Calculations on Nd7Pt3 in P63mc with r²SCAN yield a second-order elastic constant C$_{11}$ of 83.8 GPa, a second-order elastic constant C$_{12}$ of 52.1 GPa, a second-order elastic constant C$_{13}$ of 40.2 GPa, a second-order elastic constant C$_{33}$ of 71.9 GPa and a second-order elastic constant C$_{44}$ of 16.0 GPa.
With r²SCAN+rVV10 shifted to the HSE06 gap, we obtain for C17H13NO4Ti in P21 a n(0) of 1.90, a high-frequency dielectric constant ε$_∞$ of 3.61, an index of refraction n for 589 nm light of 1.97, an optical birefringence (λ → ∞) of 0.067, a birefringence Δn at 589 nm of 0.056 and an Abbe number V$_d$ of 15.
With r²SCAN, we obtain for TaNiP$_8$ in P-31c, trigonal a Ta 5d orbital occupancy per atom of 4.2, an occupied Ta 5d band center relative to the Fermi level of -3.02 eV, a Ni 3d orbital occupancy per atom of 8.7, an occupied Ni 3d band center relative to the Fermi level of -3.19 eV, a P 3p orbital occupancy per atom of 3.4 and an occupied P 3p band center relative to the Fermi level of -4.91 eV.
Calculations on enargite Cu$_3$AsS$_4$ with r²SCAN shifted to the HSE06 gap yield a theoretical excess of the optical onset over the energy gap of 0.03 eV, a direct absorption edge (α = 10 μm⁻¹) of 1.52 eV, a direct absorption coefficient at 589 nm of 21 per μm and an ideal solar cell efficiency η (thickness L = 0.5 μm, direct absorption) of 30.1 %.
Calculations on Na$_3$PaSn$_2$Se$_6$ in C2/m, monoclinic with r²SCAN+rVV10 yield an average Bader volume per Na atom of 9.8 Å3, an average Bader volume per Pa atom of 20.2 Å3, an average Bader volume per Sn atom of 23.3 Å3 and an average Bader volume per Se atom of 36.4 Å3.
Calculations on 121Sb Mössbauer spectroscopy of VSbF$_2$ in C2/m, monoclinic with r²SCAN+rVV10 yield a δ(Sb) relative to InSb of -3.86 mm/s, a Sb quadrupole coupling constant of 8.11 mm/s, a principal EFG component V$_{zz}$ at the Sb site of -18.5 ×10²¹ V/m² and an asymmetry parameter η of the Sb EFG tensor of 0.12.
Calculations on Cs2PbSn2S4 in C2/m with r²SCAN+rVV10 yield a formation energy from the elements of -0.9 eV/atom.
Calculations on elpasolite Rb2KGaF6 in Fm-3m with r²SCAN yield an electron DOS mass m$_{de}$ of 0.51 mₑ, an effective density of states in the conduction band at 300 K of 9.2e+18 cm⁻³, an energy separation between the two lowest conduction bands of 2.75 eV, a hole mass of 10 mₑ, a valence-band density-of-states effective mass of 26 mₑ and a N$_v$ at 300 K of 3.4e+21 cm⁻³.
With r²SCAN, we obtain for Sc$_7$Mg$_2$Co$_2$ in Imm2, orthorhombic a Sc 3d orbital occupancy per atom of 1.9, an occupied Sc 3d band center relative to the Fermi level of -1.25 eV, a Co 3d orbital occupancy per atom of 7.9 and an occupied Co 3d band center relative to the Fermi level of -1.96 eV.
With r²SCAN+rVV10 shifted to the HSE06 gap, we obtain for Ba$_2$SbO$_2$SBr in P2$_1$/m, monoclinic a n(0) of 2.04, a high-frequency dielectric constant ε$_∞$ of 4.15, an index of refraction n for 589 nm light of 2.10, an optical birefringence (λ → ∞) of 0.178, a birefringence Δn at 589 nm of 0.213 and an Abbe number V$_d$ of 21.
Calculations on Rh$_2$In$_3$ in P-3m1, trigonal with r²SCAN yield a second-order elastic constant C$_{11}$ of 193 GPa, a second-order elastic constant C$_{12}$ of 97.2 GPa, a second-order elastic constant C$_{13}$ of 88.0 GPa, a second-order elastic constant C$_{33}$ of 235 GPa, a second-order elastic constant C$_{44}$ of 38.6 GPa and a second-order elastic constant C$_{14}$ of -4.8 GPa.
Calculations on 119Sn Mössbauer spectroscopy of LaCoIrSn$_2$ in P4/nmm, tetragonal with r²SCAN yield an average isomer shift relative to CaSnO$_3$ or SnO$_2$ of 1.67 mm/s.
With r²SCAN+rVV10, we obtain for NaIBr$_4$ in C2/c, monoclinic an I 5p orbital occupancy per atom of 4.2, a Br 4p orbital occupancy per atom of 5.4 and a barycentre of the filled part of the Br 4p band referenced to the valence band edge E$_v$ of -1.50 eV.
With r²SCAN, we obtain for SrNb$_3$O$_7$N in Cm, monoclinic a band gap pressure coefficient of -6.8 meV/GPa, a theoretical V(dE_g/dV) of 0.79 eV, a theoretical direct band gap deformation potential ∂E$_g$,dir/∂ln V of 0.31 eV and a bulk modulus −V(∂P/∂V) of 117 GPa.
Calculations on LiPb$_2$GaBr$_6$ in R3, rhombohedral with r²SCAN+rVV10 yield an in-plane electron effective mass m*$_{ab}$ of 1.1 mₑ and an electron effective mass along c of 0.93 mₑ.
With r²SCAN, we obtain for MgHf$_3$Pd$_{12}$ in P4/mmm, tetragonal a volume-normalised absorption cross-section of a small spherical particle in water over 400–700 nm of 8.0 μm²/μm³ and a volume-normalised absorption cross-section of a small spherical particle in water over 700–1350 nm of 2.7 μm²/μm³.
Calculations on TiNiPdPt in I-4m2, tetragonal with r²SCAN yield a N(E$_F$) including spin-orbit coupling of 0.57 per eV per atom.
Calculations on ScNi4Ga in F-43m with r²SCAN yield a mean atoms-in-molecules (AIM) charge on Sc of 1.57 e, a mean atoms-in-molecules (AIM) charge on Ni of -0.43 e and a mean atoms-in-molecules (AIM) charge on Ga of 0.14 e.
Calculations on In in R-3m with r²SCAN (remark: elastically unstable) yield a second-order elastic constant C$_{11}$ of 43.8 GPa, a second-order elastic constant C$_{12}$ of 43.0 GPa, a second-order elastic constant C$_{13}$ of 36.4 GPa, a second-order elastic constant C$_{33}$ of 50.4 GPa, a second-order elastic constant C$_{44}$ of -2.4 GPa and a second-order elastic constant C$_{14}$ of 1.8 GPa.
Calculations on Ag$_5$InSn$_2$ in I4/mmm, tetragonal with r²SCAN yield a bandwidth of hyperbolic dispersion of 0.00 eV and an avg. Im ε$_{inter}$ for λ from 800 to 2500 nm of 44.
Calculations on Sc8CuC4 in I4/m with r²SCAN yield an avg. Im ε$_{inter}$ for λ from 800 to 2500 nm of 25.
Calculations on BaLaPt10 in Pmmm with r²SCAN yield an avg. Im ε$_{inter}$ for λ from 800 to 2500 nm of 43.
Calculations on ScNi$_2$B$_2$ in I4/mmm, tetragonal with r²SCAN yield an unscreened Drude plasma energy of 4.42 eV, a lowest of the three principal unscreened plasma energies of 3.93 eV, a position of the lowest plasmon resonance of 8.38 eV, a LSPR quality factor −ε′/ε″ (λ = 633 nm) of 0.59, a solar absorptivity of the opaque material of 35 % and a luminous transmittance T$_{lum}$ for a 10 nm thin film of 29 %.
Calculations on MnVF$_4$ in Cmmm, orthorhombic with r²SCAN+U yield a hole effective mass along the c axis of 4.4 mₑ.
With r²SCAN, we obtain for NiRh$_2$Cu in P4mm, tetragonal an interband imaginary permittivity ε″ at 3 eV of 14 and an interband imaginary permittivity ε″ at 5 eV of 5.0.
Calculations on Sr2CuO2(CO3) in I-42m with r²SCAN yield a formation energy from the elements of -2.2 eV/atom.
Calculations on La$_3$Pd$_2$Zn$_2$Si$_4$ in Immm, orthorhombic with r²SCAN yield an average Bader volume per La atom of 22.5 Å3, an average Bader volume per Pd atom of 19.2 Å3, an average Bader volume per Zn atom of 19.3 Å3 and an average Bader volume per Si atom of 20.3 Å3.
Calculations on C$_{15}$H$_5$NO$_9$Ru$_3$S in P-1, triclinic with r²SCAN+rVV10 yield an average volume per atom of 14 Å^3/atom.
Calculations on Ca$_3$Ir$_2$Zn$_3$ in Pnma, orthorhombic with r²SCAN yield a (ρλ)_max (worst transport axis) of 40.4 ×10⁻¹⁶ Ω m².
With r²SCAN+rVV10, we obtain for C$_{14}$H$_{12}$BrF$_3$O$_2$ in P2$_1$, monoclinic a m$_e$*[010] of 3.9 mₑ and an electron effective mass along a direction 3° from [001] of 6.7 mₑ.
Calculations on NbCoIrAl in F-43m, cubic with r²SCAN yield a plasma frequency ω$_p$ of 0.57 eV, an rms Fermi velocity ⟨v_F²⟩^(1/2) of 2.11 ×10⁵ m/s, a product of electrical resistivity ρ and carrier mean free path λ of 393 ×10⁻¹⁶ Ω m² and a transport spin polarization of 96 %.
With r²SCAN, we obtain for LaIr$_3$Ga$_4$ in P4/mmm, tetragonal an interband imaginary permittivity ε″ at 0.5 eV of 75, an interband imaginary permittivity ε″ at 0.75 eV of 41, an interband imaginary permittivity ε″ at 1 eV of 30, an interband imaginary permittivity ε″ at 1.25 eV of 20, an interband imaginary permittivity ε″ at 1.5 eV of 16 and an interband imaginary permittivity ε″ at 2 eV of 20.